crystal	symmetry	method	remark	result
monoclinic Mn5Si (manganese silicide)	C2/m	r²SCAN	-	largest atomic magnetic moment 3.54 μ_B; μ_0M 0.00 T; magnitude of the spin polarisation P at the Fermi energy 0.00 %
triclinic Ge2TcSi21O48	P1	r²SCAN	the magnetic order is undecided	largest atomic magnetic moment 0.49 μ_B; μ_0M 0.01 T; E(lowest non-FM order) − E(FM) 0.0 meV per magnetic atom
orthorhombic Ca-Fe-Al compound CaFe6Al6	Immm	r²SCAN	-	largest atomic magnetic moment 2.31 μ_B; μ_0M 0.75 T; magnitude of the spin polarisation P at the Fermi energy 8 %; E(lowest non-FM order) − E(FM) 11 meV per magnetic atom
triclinic AlTe8Se7O32	P1	r2SCANh	the magnetic order is undecided	largest atomic magnetic moment 0.17 μ_B; μ_0M 0.02 T